First-principles data

tetragonal intermetallic MgHfZn [P4/nmm, No. 129], (100) surface plane, thickness t = 8.0 Å by HSE -> WF 3.4 eV
orthorhombic intermetallic Co<sub>3</sub>Ni [Pmmn, No. 59], (100) surface plane, thickness t = 7.9 Å by GGA-PBEsol -> WF 5.2 eV
monoclinic tantalum tungsten silicide Ta<sub>2</sub>W<sub>3</sub>Si<sub>10</sub> [C2/m, No. 12], (001) surface plane, thickness t = 10.2 Å by LDA -> WF 4.4 eV
Zr2VCN2 [Imm2], (010) surface, 9.0 Å film by AM05 -> WF 2.7 eV
cubic intermetallic ZrAgZn<sub>2</sub> [Fm-3m, No. 225], (110) surface plane, thickness t = 11.3 Å by r²SCAN+SOC -> WF 4.3 eV
intermetallic ScHfIr<sub>2</sub>, (100) thin film, ≈9-Å-thick layer, film plane {110} in the underlying cubic frame, outermost Ir exchanged for Cu by r²SCAN -> WF 3.6 eV
NbPtPd4 [Cmmm], (100) surface, 3.9 Å film by r²SCAN -> WF 4.9 eV
trigonal intermetallic Nb<sub>2</sub>Ru [P-3m1, No. 164], (10-10) surface plane, thickness t = 3.9 Å by r²SCAN+SOC -> WF 4.0 eV
monoclinic intermetallic Ca<sub>2</sub>Pd<sub>2</sub>Au<sub>3</sub> [C2/m, No. 12], (001) surface plane, thickness t = 19.2 Å by HSE -> WF 4.2 eV
tetragonal plutonium copper silicide PuCu<sub>2</sub>Si<sub>2</sub> [I4/mmm, No. 139], (100) surface plane, thickness t = 7.9 Å by r²SCAN (remark: not the ground state; doubtful: the cell isn't fully relaxed) -> WF 4.0 eV
cubic intermetallic Sc<sub>2</sub>RuCo [Fm-3m, No. 225], (110) surface plane, thickness t = 11.0 Å by r²SCAN -> WF 4.0 eV
trigonal intermetallic Pt<sub>3</sub>Pd<sub>2</sub>Zn<sub>4</sub> [P-3m1, No. 164], (11-20) surface plane, thickness t = 6.4 Å by HSE -> WF 4.9 eV
orthorhombic intermetallic Mg<sub>8</sub>Au<sub>3</sub>Bi<sub>2</sub> [Cmmm, No. 65], (010) surface plane, thickness t = 14.6 Å by GGA-PBEsol -> WF 4.4 eV
tetragonal intermetallic CaZn<sub>2</sub>Al<sub>2</sub> [I4/mmm, No. 139], (100) surface plane, thickness t = 8.2 Å by MS-PBEl (remark: doubtful) -> WF 3.8 eV
tetragonal intermetallic MoRh<sub>4</sub>Pt<sub>4</sub> [I4/mmm, No. 139], (100) surface plane, thickness t = 16.3 Å by HSE -> WF 5.1 eV
hexagonal intermetallic CsSnBi [P6<sub>3</sub>mc, No. 186], (10-10) surface plane, thickness t = 7.9 Å by optB86b-vdW -> WF 3.3 eV
ScHfCo2 [P4/mmm], (110) surface, 4.4 Å film by PBEsol+SOC -> WF 3.7 eV
tetragonal titanium cobalt germanide Ti<sub>4</sub>CoGe<sub>3</sub> [I4/mcm, No. 140], (101) surface plane, thickness t = 8.8 Å by r²SCAN+rVV10 -> WF 4.1 eV
RuNi5Al6 [Cmmm], (010) surface, 18.4 Å film by GGA-PBEsol -> WF 4.9 eV
trigonal tantalum niobium carbide TaNbC [P3m1, No. 156], (11-20) surface plane, thickness t = 7.8 Å by LDA -> WF 3.8 eV
triclinic intermetallic Pt<sub>4</sub>Cu<sub>5</sub>Al [P-1, No. 2], (001) surface plane, thickness t = 11.5 Å by BEEF-vdW -> WF 5.2 eV
tetragonal manganese gallium germanide Mn<sub>2</sub>GaGe [I4mm, No. 107], (110) surface plane, thickness t = 7.7 Å by GGA-PBEsol (remark: doubtful) -> WF 4.6 eV
HfGe [Cmcm], (100) surface, 9.3 Å film by r²SCAN+D3(BJ)+SOC -> WF 4.3 eV
trigonal intermetallic Co<sub>2</sub>NiCu [P3m1, No. 156], (11-20) surface plane, thickness t = 7.4 Å by HSE (remark: doubtful) -> WF 4.3 eV